Computed values

Formula; Space group; Theory; Result
Li3YI6; C2; r²SCAN+rVV10; "field gradient Vzz (Y) -0.74 ×10²¹ V/m²; field gradient's asymmetry (Y) 0.42"
AlVZr2N; P4/mmm; r2SCAN meta-GGA; "mean Bader charge (Zr) 1.24 e; mean Bader charge (V) 0.55 e; mean Bader charge (Al) -1.05 e; mean Bader charge (N) -1.98 e"